Computed values

According to PBEsol, a (010) slab of orthorhombic RuSr$_2$KO$_5$ (Immm) (6.1 Å thick film) (remark: not the ground state) has a work function φ of 3.78 eV.
At the HISS+SOC level, a (100) slab of monoclinic GaIn$_5$Sb$_6$ (C2) (6.8 Å thick film) shows a computed lowest direct band-gap energy E$_{dir}$ of 0.819 eV.
According to r2SCAN, tetragonal Al$_2$CuPt$_3$ (P4/mmm) has an average DOS within approximately ±0.4 eV of the Fermi level of 0.301 states/eV per atom.
According to PBEsol, tetragonal BiMg$_4$K$_2$Rb$_2$Sb$_3$ (I4mm) has a V/N of 32.8 Å^3/atom.
At the mBEEF level, orthorhombic WNbTaSi$_6$ (Fmm2) (remark: doubtful: it includes the strain energy of another functional's geometry) shows a ΔH$_f$ of -0.29 eV/atom.
At the HSE06 level, La3Pd3Ge (Imm2) (remark: doubtful: it includes the strain energy of another functional's geometry) shows a ΔH$_f$ of -0.98 eV/atom.
According to PBEsol, a film, in (001) orientation, of NiHfSc (film thickness ~8 Å, plane indexed on the ordered lattice, Lu replacing the outermost Sc atoms) has a mean distance to the closest neighbouring atom of 2.514 Å, a z$_{max}$ − z$_{min}$ of the atomic positions of 6.767 Å and a shortest interatomic distance between a substituted site and the remainder of the film of 2.674 Å.
According to HSE06, a zinc-on-magnesium substitution (Zn$_\text{Mg}$) in cubic MgCa$_3$Sr (Pm-3m) (site fraction 1/6) has an average DOS within approximately ±0.4 eV of the Fermi level of 0.836 states/eV per atom.
According to rMS-RPBEl, a (010) slab of monoclinic HgCd$_3$MgTe$_5$ (Cm) (6.9 Å thick film) has an ionization energy of 5.21 eV.
According to r2SCAN, a neutral Nb-on-Ru antisite in ZrNbRu2 (P4/mmm) (32-atom cell) has an average outward displacement of the defect's nearest neighbors of 0.015 Å and a largest displacement of a host atom of 0.051 Å.
At the r2SCAN+rVV10 level, a tungsten-on-tellurium substitution (W$_\text{Te}$) (4-fold site) in tetragonal Ga$_2$Te$_5$ (I4/m) (site fraction 1/20) shows a substitution energy of 2.97 eV.
According to PET-OMAD-S (machine-learned potential), a strontium-on-potassium substitution (Sr$_\text{K}$) in monoclinic Nb$_2$NaKO$_6$ (Pm) (site fraction 1/4) has a substitution energy of -2.37 eV.
At the PBEsol level, a (100) slab of orthorhombic Ga$_2$RuCa (Pnma) (11.0 Å thick film) shows a surface energy γ of 1.41 J m-2.
According to PBEsol, neutral antisite cobalt on the ruthenium sublattice (Co$_\text{Ru}$) (next to 1 Co, 5 Ru and 8 Ti) in tetragonal CoRu$_3$TaTi$_3$ (P4mm) (32-site supercell, all Δμ = 0 relative to the elemental phases) has a formation energy E$_f$ of 0.82 eV.
At the HSE06 level, a (010) slab of orthorhombic Nb$_2$Hf$_2$CN$_2$ (Imm2) (11.2 Å thick film) (remark: doubtful: it includes the strain energy of another functional's geometry) shows a surface energy γ of 1.71 J m-2.
At the LAK level, a (110) slab of cubic SnAgSb (F-43m) (9.5 Å thick film) shows a work function φ of 4.49 eV.
According to HISS, a (010) slab of monoclinic FeSeS (P2$_1$/c) (13.8 Å thick film) has an E$_{vac}$ − E$_{CBM}$ of 3.73 eV.
At the rVV10 level, triclinic Co$_4$Se$_4$BrCl$_3$ (P1) (remark: doubtful: it relaxed to a cell whose proportions differ from the given one's by over 8%) shows a K$_0$ of 40 GPa.
According to PBEsol, tetragonal Al$_2$NiNb (P4/mmm) has a ΔH$_f$ of -0.50 eV/atom.
At the SevenNet-l3i5 (machine-learned potential) level, a neutral selenium-site vacancy (V$_\text{Se}$) (4-fold site) in tetragonal Co$_9$Se$_8$ (I4/mmm) (34-atom host supercell, Se-rich regime) shows a formation energy E$_f$ of 3.43 eV.
According to r2SCAN, a 2D sheet of Mo$_2$SSe$_2$Te (remark: doubtful) has an E$_{vac}$ − E$_{CBM}$ of 4.17 eV.
According to PBEsol, a neutral francium-site vacancy (V$_\text{Fr}$) (next to 4 F and 2 H) in tetragonal Fr$_5$HF$_4$ (I4/m) (30-site supercell, all Δμ = 0 relative to the elemental phases) has a formation energy E$_f$ of 2.63 eV.
At the HSE06 level, a (100) slab of orthorhombic In$_8$Au$_3$Pd$_2$ (Cmmm) (9.2 Å thick film) (remark: doubtful: it includes the strain energy of another functional's geometry) shows a surface energy γ of 0.58 J m-2.
According to rVV10, neutral antisite indium on the arsenic sublattice (In$_\text{As}$) (site 2 of 2) in orthorhombic ordered In$_{0.5}$Ga$_{0.5}$As (C222) (24 atoms per supercell) has a total magnetic moment per cell of 0.002 Bohr magnetons and a maximum local spin moment of 0.000 Bohr magnetons.
According to r2SCAN, Hg substituting for In (site 3 of 3) in YIn6GaN8 (P-42m) (1 in 12) has a length of lattice vector a of 5.017 Å, a lattice constant c of 9.786 Å, a mean dopant-site bond length (CN = 4) of 2.277 Å and an atomic volume change ΔΩ/Ω$_0$ of 0.572 %.
At the LDA level, a (110) slab of tetragonal CuLa$_3$ (P4/mmm) (12.8 Å thick film) (remark: doubtful: it includes the strain energy of another functional's geometry) shows a surface energy γ of 0.89 J m-2.
At the HSE06 level, a neutral V vacancy (15-fold site) in V5P3 (P63/mcm) (32-atom cell) shows an average DOS within approximately ±0.4 eV of the Fermi level of 0.558 states/eV per atom.
At the HSEsol+SOC level, a (100) slab of tetragonal RbCsBr$_2$F$_2$ (I4mm) (8.3 Å thick film) shows an E$_{vac}$ − E$_{CBM}$ of 2.48 eV.
At the PBEsol level, monoclinic Sc$_5$B (C2/m) shows an average DOS within approximately ±0.4 eV of the Fermi level of 1.417 states/eV per atom.
According to r2SCAN+D3(BJ), a 2D sheet of trigonal NbTaCSe$_2$ (P3m1) (3-layer) has an average DOS within approximately ±0.2 eV of the Fermi level of 0.225 states/eV per atom.
According to MACE-MPA-0 (machine-learned potential), Sb substituting for S (site 4 of 5) in Cd2Zn5S5Se2 (R3m) (1 in 15) has a substitution energy of 2.44 eV.
According to GFN1-xTB (tight binding), TaWMo2Se8 (Imm2) has an average DOS within approximately ±0.4 eV of the Fermi level of 0.373 states/eV per atom.